Simulation summary

Task: estimate the DD-RSH-CAM result for a Ba(Mo) center in 2H-MoSe2 (remark: this charge state isn't settled).
Answer: d_min(Ba–Se), q = -3 2.88 Å and barium displacement from the lattice site in the -3 charge state 0.04 Å